Formula  Space group  Theory  Theoretical bandgap energy [eV]
monoclinic BaSb  C2/m  sX-LDA  0.0